First-principles data

Calculations on Hg2GeSiP4 [I-4, tetragonal] with AMSET without the carriers' screening of phonons (r2SCAN's bands fitted to HSE06's, with spin-orbit coupling) yield a polar optical phonon (POP) fraction of intrinsic hole scattering at 900 K of 92 %, a p-type power factor anisotropy at 900 K (AMSET, best-axis peak over worst-axis value at the same doping) of 1.0, a doping-optimised p-type AMSET power factor along the most favourable axis at 900 K of 37.7 μW/(cm K²), an AMSET electrical conductivity at 900 K for a hole concentration of 10¹⁹ cm⁻³ of 40 S/cm and a μp from AMSET at 900 K and 10¹⁹ holes/cm³ of 25 cm²/(V s).

With AMSET without the carriers' screening of phonons (r2SCAN's bands fitted to HSE06's, with spin-orbit coupling), we obtain for LiCuIn2Te4 [I-4, tetragonal] a polar optical phonon (POP) fraction of intrinsic hole scattering at 900 K of 94 %, a p-type power factor anisotropy at 900 K (AMSET, best-axis peak over worst-axis value at the same doping) of 1.0, a doping-optimised p-type AMSET power factor along the most favourable axis at 900 K of 19.1 μW/(cm K²), an AMSET electrical conductivity at 900 K for a hole concentration of 10¹⁹ cm⁻³ of 32 S/cm and a μp from AMSET at 900 K and 10¹⁹ holes/cm³ of 20 cm²/(V s).

Calculations on NaMgBO3 [C2/c, monoclinic] with AMSET without the carriers' screening of phonons (r2SCAN's bands fitted to HSE06's, with spin-orbit coupling) yield a polar optical phonon (POP) fraction of intrinsic hole scattering at 900 K of 99 %, a p-type power factor anisotropy at 900 K (AMSET, best-axis peak over worst-axis value at the same doping) of 17.7, a doping-optimised p-type AMSET power factor along the most favourable axis at 900 K of 3.8 μW/(cm K²), an AMSET electrical conductivity at 900 K for a hole concentration of 10¹⁹ cm⁻³ of 1 S/cm and a μp from AMSET at 900 K and 10¹⁹ holes/cm³ of 1 cm²/(V s).

With AMSET without the carriers' screening of phonons (r2SCAN's bands fitted to HSE06's, with spin-orbit coupling), we obtain for ZrI2 [R3m, rhombohedral] a polar optical phonon (POP) fraction of intrinsic hole scattering at 900 K of 33 %, a p-type power factor anisotropy at 900 K (AMSET, best-axis peak over worst-axis value at the same doping) of 22.0, a doping-optimised p-type AMSET power factor along the most favourable axis at 900 K of 111.8 μW/(cm K²), an AMSET electrical conductivity at 900 K for a hole concentration of 10¹⁹ cm⁻³ of 196 S/cm and a μp from AMSET at 900 K and 10¹⁹ holes/cm³ of 119 cm²/(V s).

Calculations on olivine-type Mg2GeSe4 with AMSET without the carriers' screening of phonons (r2SCAN's bands fitted to HSE06's, with spin-orbit coupling) yield a polar optical phonon (POP) fraction of intrinsic hole scattering at 900 K of 97 %, a p-type power factor anisotropy at 900 K (AMSET, best-axis peak over worst-axis value at the same doping) of 3.3, a doping-optimised p-type AMSET power factor along the most favourable axis at 900 K of 6.3 μW/(cm K²), an AMSET electrical conductivity at 900 K for a hole concentration of 10¹⁹ cm⁻³ of 3 S/cm and a μp from AMSET at 900 K and 10¹⁹ holes/cm³ of 2 cm²/(V s).

Calculations on Mg4ZnSe5 [R3m, rhombohedral] with AMSET without the carriers' screening of phonons (r2SCAN's bands fitted to HSE06's, with spin-orbit coupling) yield a polar optical phonon (POP) fraction of intrinsic hole scattering at 900 K of 89 %, a p-type power factor anisotropy at 900 K (AMSET, best-axis peak over worst-axis value at the same doping) of 6.3, a doping-optimised p-type AMSET power factor along the most favourable axis at 900 K of 5.1 μW/(cm K²), an AMSET electrical conductivity at 900 K for a hole concentration of 10¹⁹ cm⁻³ of 3 S/cm and a μp from AMSET at 900 K and 10¹⁹ holes/cm³ of 2 cm²/(V s).

With AMSET without the carriers' screening of phonons (r2SCAN's bands fitted to HSE06's, with spin-orbit coupling), we obtain for ZnAlAsSe [R3m, rhombohedral] a polar optical phonon (POP) fraction of intrinsic hole scattering at 900 K of 91 %, a p-type power factor anisotropy at 900 K (AMSET, best-axis peak over worst-axis value at the same doping) of 1.4, a doping-optimised p-type AMSET power factor along the most favourable axis at 900 K of 23.9 μW/(cm K²), an AMSET electrical conductivity at 900 K for a hole concentration of 10¹⁹ cm⁻³ of 19 S/cm and a μp from AMSET at 900 K and 10¹⁹ holes/cm³ of 12 cm²/(V s).

With AMSET without the carriers' screening of phonons (r2SCAN's bands fitted to HSE06's, with spin-orbit coupling), we obtain for PbSnO3 [R-3, rhombohedral] a polar optical phonon (POP) fraction of intrinsic hole scattering at 900 K of 91 %, a p-type power factor anisotropy at 900 K (AMSET, best-axis peak over worst-axis value at the same doping) of 1.2, a doping-optimised p-type AMSET power factor along the most favourable axis at 900 K of 7.4 μW/(cm K²), an AMSET electrical conductivity at 900 K for a hole concentration of 10¹⁹ cm⁻³ of 2 S/cm and a μp from AMSET at 900 K and 10¹⁹ holes/cm³ of 1 cm²/(V s).

With AMSET without the carriers' screening of phonons (r2SCAN's bands fitted to HSE06's, with spin-orbit coupling), we obtain for Mg2AsN3 [Cmc21, orthorhombic] a polar optical phonon (POP) fraction of intrinsic hole scattering at 900 K of 79 %, a p-type power factor anisotropy at 900 K (AMSET, best-axis peak over worst-axis value at the same doping) of 2.7, a doping-optimised p-type AMSET power factor along the most favourable axis at 900 K of 12.5 μW/(cm K²), an AMSET electrical conductivity at 900 K for a hole concentration of 10¹⁹ cm⁻³ of 3 S/cm and a μp from AMSET at 900 K and 10¹⁹ holes/cm³ of 2 cm²/(V s).

Calculations on LiSrSb [Pnma, orthorhombic] with AMSET without the carriers' screening of phonons (r2SCAN's bands fitted to HSE06's, with spin-orbit coupling) yield a polar optical phonon (POP) fraction of intrinsic hole scattering at 900 K of 98 %, a p-type power factor anisotropy at 900 K (AMSET, best-axis peak over worst-axis value at the same doping) of 1.2, a doping-optimised p-type AMSET power factor along the most favourable axis at 900 K of 7.1 μW/(cm K²), an AMSET electrical conductivity at 900 K for a hole concentration of 10¹⁹ cm⁻³ of 26 S/cm and a μp from AMSET at 900 K and 10¹⁹ holes/cm³ of 16 cm²/(V s).

With AMSET without the carriers' screening of phonons (r2SCAN's bands fitted to HSE06's, with spin-orbit coupling), we obtain for Mg3ZnTe4 [P-43m] a polar optical phonon (POP) fraction of intrinsic hole scattering at 900 K of 92 %, a p-type power factor anisotropy at 900 K (AMSET, best-axis peak over worst-axis value at the same doping) of 1.0, a doping-optimised p-type AMSET power factor along the most favourable axis at 900 K of 11.4 μW/(cm K²), an AMSET electrical conductivity at 900 K for a hole concentration of 10¹⁹ cm⁻³ of 10 S/cm and a μp from AMSET at 900 K and 10¹⁹ holes/cm³ of 6 cm²/(V s).

With AMSET without the carriers' screening of phonons (r2SCAN's bands fitted to HSE06's, with spin-orbit coupling), we obtain for AgZn3InS5 [P1, triclinic] a polar optical phonon (POP) fraction of intrinsic hole scattering at 900 K of 94 %, a p-type power factor anisotropy at 900 K (AMSET, best-axis peak over worst-axis value at the same doping) of 2.3, a doping-optimised p-type AMSET power factor along the most favourable axis at 900 K of 6.3 μW/(cm K²), an AMSET electrical conductivity at 900 K for a hole concentration of 10¹⁹ cm⁻³ of 3 S/cm and a μp from AMSET at 900 K and 10¹⁹ holes/cm³ of 2 cm²/(V s).